Computed values

r²SCAN+rVV10 predicts that the reaction O-[C3H9Si]* + Co(iPr-amd)2 → O-Co(iPr-amd)* + [C3H9Si]iPr-amd (Co(iPr-amd)2 = bis(N,N'-diisopropylacetamidinato)cobalt) at a full inhibitor layer of (dimethylamino)trimethylsilane (bound by SiMe3(NMe2) + H* → SiC3H9* + C2H7N; 2.8 per nm²), less one molecule per cell, on a-SiO2 (4.1 OH/nm²) (surface cell area 1.45 nm²) (remark: not checked against measurements; one patch of a glass that a learned potential made; the slab has a lower form) has a reaction energy with the products still adsorbed, referenced to the separated reactants of 1.63 eV. optB88-vdW//r²SCAN+rVV10 gives the reaction [C6H6N]* + HfCp2Me2 → Me* + [C6H6N]Hf(C5H5)2Me (HfCp2Me2 = bis(cyclopentadienyl)dimethylhafnium) at a full inhibitor layer of aniline (bound by aniline → C6H6N* + ½ H2; 5.4 per nm²), less one molecule per cell, on Cu (111), bare (surface cell area 1.48 nm²) (remark: not checked against measurements; a surface atom is drawn up, over an unknown barrier) a reaction energy with the products still adsorbed, referenced to the separated reactants of -0.03 eV and an overall energy change of reaction from isolated reactants to isolated products of 1.36 eV. rev-vdW-DF2//r²SCAN+rVV10 gives the reaction AlCl3 → AlCl3* (between the inhibitors) at a full inhibitor layer of butanethiol (bound by BuSH → C4H9S* + ½ H2; 5.9 per nm²), less one molecule per cell, on Mo (110), bare (surface cell area 1.54 nm²) (remark: not checked against measurements) a reaction energy with the products still adsorbed, referenced to the separated reactants of -1.88 eV. optB88-vdW//r²SCAN+rVV10 gives the reaction Ru(tmm)(CO)3 → Ru(tmm)(CO)2* + CO* (Ru(tmm)(CO)3 = tricarbonyl(trimethylenemethane)ruthenium) at a full inhibitor layer of dichlorodimethylsilane (bound by SiMe2Cl2 → SiC2H6Cl* + Cl*; 1.7 per nm²) on bare (100) face of TiN (surface cell area 1.78 nm²) (remark: not checked against measurements) a reaction energy with the products still adsorbed, referenced to the separated reactants of -0.27 eV. optB88-vdW//r²SCAN+rVV10 predicts that the reaction MoCl5 → MoCl5* (between the inhibitors) at a full inhibitor layer of pinacolborane (bound by HBpin → BC6H12O2* + ½ H2; 2.7 per nm²) on W (110), bare (surface cell area 1.48 nm²) (remark: not checked against measurements; the inhibitors move aside, over an unknown barrier) has a reaction energy with the products still adsorbed, referenced to the separated reactants of -3.10 eV. rev-vdW-DF2//r²SCAN+rVV10 predicts that the reaction C7H18NSi* + H2 → SiMe3(NEt2) + H* at a full inhibitor layer of (diethylamino)trimethylsilane (bound by SiMe3(NEt2) → SiC7H18N* + ½ H2; 1.9 per nm²) on Ru (0001), bare (surface cell area 1.57 nm²) (remark: r2SCAN+rVV10 missed its lab check on layers' densities and losses) has a reaction energy with the products still adsorbed, referenced to the separated reactants of -0.36 eV. r²SCAN+rVV10 predicts that the reaction O-H* + Hf(NMe2)4 → O-Hf(NMe2)3* + HNMe2 (Hf(NMe2)4 = tetrakis(dimethylamido)hafnium) at a full inhibitor layer of (dimethylamino)dimethyl(3,3,3-trifluoropropyl)silane (bound by SiMe2(C2H4CF3)(NMe2) + H* → SiC5H10F3* + C2H7N; 1.7 per nm²), less one molecule per cell, on a-HfO2 (6.7 OH/nm²) (surface cell area 1.19 nm²) (remark: not checked against measurements; one patch of a glass that a learned potential made) has a reaction energy with the products still adsorbed, referenced to the separated reactants of -1.38 eV and an overall energy change of reaction from isolated reactants to isolated products of -1.92 eV. RPBE//r²SCAN+rVV10 predicts that the reaction Ru(EtCp)2 → C14H17Ru* + H* (by C-H scission; Ru(EtCp)2 = bis(ethylcyclopentadienyl)ruthenium) on Ir (111), bare (surface cell area 1.02 nm²) (remark: not checked against measurements) has an energy change from isolated reactants to adsorbed products, surface annealed of 0.84 eV. optB88-vdW//r²SCAN+rVV10 predicts that the reaction SiMe3(NMe2) → C5H14NSi* + H* (by C-H scission, on the surface's metal atoms; SiMe3(NMe2) = (dimethylamino)trimethylsilane) on bare β-Mo2N(001) (surface cell area 1.44 nm²) (remark: not checked against measurements; its electronic state is in doubt; r2SCAN+rVV10's magnetism here may be an artefact; the slab has a lower form) has a reaction energy with the products still adsorbed, referenced to the separated reactants of -1.81 eV. optB88-vdW//r²SCAN+rVV10 predicts that the reaction [C2H5O]* + Hf(NMe2)4 → NMe2* + [C2H5O]Hf(NMe2)3 (Hf(NMe2)4 = tetrakis(dimethylamido)hafnium) at a full inhibitor layer of ethanol (bound by EtOH + OH* → C2H5O* + H2O; 5.7 per nm²), less one molecule per cell, on wurtzite CoO(0001) with 5.7 bridging OH per nm² (a model of native cobalt oxide) (surface cell area 1.40 nm²) (remark: not checked against measurements; in the adsorbed product the ligand only bridges to the surface; other bonds change too; this method nearly closes the oxide's gap) has a reaction energy with the products still adsorbed, referenced to the separated reactants of -0.35 eV. HSE06-D3(BJ)//r²SCAN+rVV10 predicts that the reaction Ge-H* + MoO2Cl2 → Ge-MoO2Cl* + HCl on Si0.5Ge0.5(100), with OH on each dimer's Si and H on its Ge, on alternate sides of the row (1.22 nm² cell) (remark: not checked against measurements; one random arrangement of the alloy) has a ΔE, separated reactants → separated products, annealed surface of -0.25 eV. r²SCAN+rVV10 gives the reaction Si-H* + Ru(tmm)(CO)3 → Si-Ru(CO)3(tmm·H)* (Ru(tmm)(CO)3 = tricarbonyl(trimethylenemethane)ruthenium) on β-Si3N4(0001) slab with coverages of 6.0 nm⁻² for Si-H and 6.0 nm⁻² for NH (surface cell area 1.50 nm²) (remark: not checked against measurements) a reaction energy with the products still adsorbed, referenced to the separated reactants of 0.25 eV. rev-vdW-DF2//r²SCAN+rVV10 gives the reaction O-H* + MoCl5 → O-MoCl4* + HCl at a full inhibitor layer of butylphosphonic acid (bound by BuPO3H2 + OH* → PC4H10O3* + H2O; 3.4 per nm²), less one molecule per cell, on amorphous MoO3 with 4.1 OH/nm² (model of the native oxide on Mo) (surface cell area 1.46 nm²) (remark: not checked against measurements; includes a rearrangement of the surface; one patch of a glass that a learned potential made; the reference layer relaxed to a lower form) an overall energy change of reaction from isolated reactants to isolated products of -0.01 eV. optB88-vdW//r²SCAN+rVV10 predicts that the reaction Mo(PhEt)2 → Mo(PhEt)* + PhEt* (Mo(PhEt)2 = bis(ethylbenzene)molybdenum) on Co (0001), bare (surface cell area 1.47 nm²) (remark: not checked against measurements; a structure isn't fully relaxed) has a reaction energy with the products still adsorbed, referenced to the separated reactants of -2.95 eV. optB88-vdW//r²SCAN+rVV10 predicts that the reaction O-H* + MoCl5 → O-MoCl4* + HCl at a full inhibitor layer of FC6H4NH2 (bound by FC6H4NH2 + OH* → C6H5NF* + H2O; 3.6 per nm²), less one molecule per cell, on amorphous Al2O3 with 7.2 OH per nm² (1.11 nm² cell) (remark: not checked against measurements; one patch of a glass that a learned potential made; other bonds change too; the slab has a lower form) has a reaction energy with the products still adsorbed, referenced to the separated reactants of -0.96 eV and an overall energy change of reaction from isolated reactants to isolated products of -0.95 eV. rev-vdW-DF2//r²SCAN+rVV10 predicts that the reaction Si-H* + MoOCl4 → Si-MoOCl3* + HCl on Si(100)-(2×1), with one NH2 and one H on each dimer, and every NH2 on the same side of the row (1.18 nm² cell) (remark: not checked against measurements) has a reaction energy with the products still adsorbed, referenced to the separated reactants of -0.57 eV, an overall energy change of reaction from isolated reactants to isolated products of -0.49 eV and a product desorption energy of 0.08 eV.